Calculated properties

1. monoclinic HfO2 (space group P21/c), interstitial Si: HSE06 hybrid DFT (remark: a lower state may be missing; this method missed its lab check) lowest stable charge state q -2 e
2. dizinc stannate (space group P4$_{1}$22, tetragonal), Ru$_{\mathrm{Sn}}$ center: DD-RSH-CAM lowest stable charge state q -1 e